YTa7Se4 (C2/m), close pair
functional: r²SCAN+D3(BJ)
minimum distance between the two yttrium atoms: 2.831 Å

YMg7C8N16 (C2/m), close dopant pair
functional: r²SCAN
minimum distance between the two yttrium atoms: 3.212 Å